Computed values

Task: estimate the HSE06 (relaxed in HSE06) result for a-InGaZnO (In:Ga:Zn = 5:1:3) with one O atom replaced by F (at an O site originally bonded to Zn at 1.91 Å, Zn at 1.98 Å, In at 2.29 Å, In at 2.50 Å) (remark: a learned potential made the glass; not checked against measurements; one site in one model; includes a lasting rearrangement of the glass).
Answer: Fermi level, counted upwards from the conduction band minimum, at which the ion takes two electrons and parts into a neutral O vacancy and a distant ion (charge +1) 1.32 eV

Task: estimate the HSE06 result for fluorine substituting for oxygen in amorphous gallium zinc oxide with Ga:Zn = 2:1 (at an O site originally bonded to Ga at 1.82 Å, Ga at 1.84 Å, Zn at 1.95 Å) (remark: a learned potential made the glass; not checked against measurements; one site in one model; a lower form exists; includes a lasting rearrangement of the glass).
Answer: Fermi level, counted upwards from the conduction band minimum, at which the ion takes two electrons and parts into a neutral O vacancy and a distant ion (charge +1) -0.24 eV

Task: estimate the HISS result for chlorine incorporated in place of oxygen in an amorphous InGaZnO$_{4}$ network quenched at 3 kelvin per picosecond (at an O site originally bonded to Zn at 1.99 Å, In at 2.03 Å, In at 2.05 Å) (remark: a learned potential made the glass; not checked against measurements; one site in one model; may include the glass's own relaxation).
Answer: Fermi level, counted upwards from the conduction band minimum, at which the ion takes two electrons and parts into a neutral O vacancy and a distant ion (charge +1) 0.04 eV

Task: estimate the HISS result for a-InGaZnO (In:Ga:Zn = 1:1:4) with one O atom replaced by F (at an O site originally bonded to Zn at 1.91 Å, Zn at 1.95 Å, Zn at 1.96 Å, In at 2.18 Å) (remark: a learned potential made the glass; not checked against measurements; one site in one model).
Answer: Fermi level, counted upwards from the conduction band minimum, at which the ion takes two electrons and parts into a neutral O vacancy and a distant ion (charge +1) 0.43 eV